Simulation summary

Crystal; Space group; System; Functional; Share of Se p at the top of a free layer's filled states [%]; Share of S s at the bottom of a free layer's empty states [%]; Share of S p at the bottom of a free layer's empty states [%]; Share of Sb s at the bottom of a free layer's empty states [%]; Share of Sb p at the bottom of a free layer's empty states [%]; Share of Se s at the bottom of a free layer's empty states [%]
rhombohedral Sb2Se2S; R-3m, #166; orbitals: S Sb Se; r2SCAN+D4; 52; 9; 0.00; 4; 64; 9